formula & symmetry & system & method & remark & result \\
\hline
OH-terminated α-cristobalite SiO$_2$(101), 4.9 single SiOH/nm² & - & reaction O-Fe(iPr-amd)* + H2S → O-Fe(SH)* + HiPr-amd (co-reactant's ligand exchange; following O-H* + Fe(iPr-amd)2 → O-Fe(iPr-amd)* + HiPr-amd; the grafted Fe is bonded to one O and one OH of the surface; iPr-amd = N,N'-diisopropylacetamidinato), surface cell area 1.63 nm² & transition-state theory on ωB97M-V//r²SCAN+rVV10 & r2SCAN+rVV10 missed its lab check on barriers; the products lie above the transition state & log10 of the rate of crossing the barrier in s⁻¹ (from the gas at 1 Torr, per free site, 200 °C) 4.8; log10 of the rate of crossing the barrier in s⁻¹ (from the gas at 1 Torr, per free site, 300 °C) 4.4; log10 of the rate of crossing the barrier in s⁻¹ (from the gas at 1 Torr, per free site, 400 °C) 4.1; log10 of the rate constant of crossing the barrier in s⁻¹ (from the adsorbed state, 100 °C) 9.2; log10 of the rate constant of crossing the barrier in s⁻¹ (from the adsorbed state, 200 °C) 9.9; log10 of the rate constant of crossing the barrier in s⁻¹ (from the adsorbed state, 300 °C) 10.3 \\
β-Ga2O3 (C2/m) with Ta on 4.17% of the Ga sites (1.6×10²¹ cm⁻³) & - & periodic array of neutral dopants, site beside 6 O, at the undoped r2SCAN lattice, site symmetry m, no spin-orbit coupling & HSE06 on r²SCAN geometries & not checked against measurements; one dopant per cell can't show mixed charge states & number of free electrons per dopant 1 \\
(2×2) fcc-hollow O adlayer (0.25 ML) on Ir(111) with a further 23.6 F per nm² adsorbed & - & surface unit cell of 1.02 nm² & r²SCAN+rVV10 & a rebuilt layer, which a real surface needn't reach; from a provisional projection & mean ICOHP of the intact back bonds to O before the modification (lifted surface Ir bonded to 4 F of the added atoms) -3.44 eV; mean ICOHP of the intact back bonds to O after the modification (lifted surface Ir bonded to 4 F of the added atoms) -5.86 eV \\
Si$_2$N$_2$O (amorphous) & - & reaction Si-O + H2S → Si-SH + H-O of one molecule with one Si-O bond, single typical site: bond length 1.64 Å, Si under attack with 1 O and 3 N neighbors, departing O with 2 Si neighbors and a bond angle of 114° & r²SCAN+rVV10 & not checked against measurements; a learned potential made the glass; other bonds change too & energy of the molecule beside the bond before it reacts (relative to the free gas and the empty glass) 1.50 eV \\
the reaction Ta(CH3)2(NH)* → Ta(CH3)2* + NH* on N-terminated ε-TaN(10-11) & - & - & RPBE//rev-vdW-DF2 & this method puts whole depositions too far uphill & reaction energy (each species adsorbed separately) 0.43 eV \\
step Mo((CH$_3$)$_3$CN)2(N(CH$_3$)$_2$)2* ⟶ Mo((CH$_3$)$_3$CN)(N(CH$_3$)$_2$)2* + (CH$_3$)$_3$CN* over Mo(110) bearing 4.6 × 10¹⁴ CO cm⁻² & - & 1.75 nm² surface supercell & harmonic transition-state theory on optB88-vdW//rev-vdW-DF2 & the same calculation in rev-vdW-DF2 missed its lab check on clean surfaces' barriers; any barrier to entering the layer is left out; may be too fast, as any rise to the separated fragments isn't counted & log10 of the reaction probability per collision from the gas (300 °C, if the layer doesn't block it) 0.0 \\
amorphous indium gallium zinc oxide with an atomic ratio of In:Ga:Zn = 5:1:6 & - & In atom (bonded to 6 O; 2.68 Å from the defect) at interstitial H (charge +1; as a hydroxyl; nearest metals In at 2.5 Å, In at 2.6 Å, In at 2.7 Å, Ga at 2.7 Å and Zn at 3.0 Å) & LAK on r²SCAN geometries & such values missed their lab check, which had only other elements; a learned potential made the glass; the sign means little, as η is near 1 & quadrupole coupling C_Q of ¹¹⁵In -136 MHz \\
Ni & Fm$\bar{3}$m, No. 225 & freestanding [110]-oriented nanowire, 0.61 nm in diameter,, 7 atoms per period & PBEsol & - & largest atomic magnetic moment 0.76 μB; net sum of the atomic magnetic moments (per 7-atom cell) 5.32 μB \\